Calculated properties

Task: estimate the AM05 result for B_C (site 1 of 8) in C8NbSi4Zr3 (Pm) (1/16 substitution).
Answer: density of electronic states g(E) within roughly 0.4 eV on either side of the Fermi level 0.172 states/eV per atom

Q: What does vdW-DF-C09 give for Se substituting for S in 1T-NbS2 (P-3m1) (12.5% Se)?
A: The density of electronic states g(E) within roughly 0.4 eV on either side of the Fermi level is 0.515 states/eV per atom.

Task: estimate the DFT (PBEsol) result for Ge_Ag in L12 Ag3In (1/24 substitution).
Answer: density of electronic states g(E) within roughly 0.4 eV on either side of the Fermi level 0.299 states/eV per atom

Q: What does BEEF-vdW give for neutral V_U in Re7Si6U4 (Im-3m) (34-atom supercell)?
A: The density of electronic states g(E) within roughly 0.4 eV on either side of the Fermi level is 0.927 states/eV per atom.